trigonal LiNbO3, +1.2% (11-20) biaxial strain by PET-MAD-S 1.6 (machine-learned potential) => E_strain 2.211 meV/atom, average in-plane normal stress (+ tensile, − compressive) 2.692 GPa
Bi2MoN2O2 (space group #187), under 2.5 GPa pressure by LAK => N(E) within ~0.2 eV of EF 0.398 states/eV per atom
TaAs (space group #109) by PET-OMat-S (machine-learned potential) => elastic constant C44 98.72 GPa, Poisson's ratio from the Hill-averaged bulk and shear moduli 0.272, isotropic aggregate VP 4.994 km s⁻¹, transverse acoustic velocity vT in polycrystalline form 2.795 km s⁻¹, Debye temperature from elastic constants 355.8 K
Ga2TiO5 (space group #15) by PBE0 => calculated minimum vertical band gap 4.935 eV